Calculated properties

WSi in P4/nmm by PET-OMat-S (machine-learned potential) => atomic volume 14.2 Å3/atom
SnGe2Si9 in R3, C substitutional on Ge (CGe) (site 2 of 2), 1 out of 8 by PBEsol => theoretical max. energy gap near EF 0.338 eV, theoretical energy gap between occupied and unoccupied states 0.338 eV
CoPt3Ni2Al6 in C2/m by PBEsol (remark: not the ground state) => density of states within about 0.4 eV of the Fermi energy 0.437 states/eV per atom, spin polarization near the Fermi level -9.26 %, largest atomic spin magnetic moment 0.768 μ_B
Mg3S2Se in Immm, Te substituting for S, 1 in 18 by PBEsol => theoretical max. energy gap near EF 2.006 eV, theoretical energy gap between occupied and unoccupied states 2.006 eV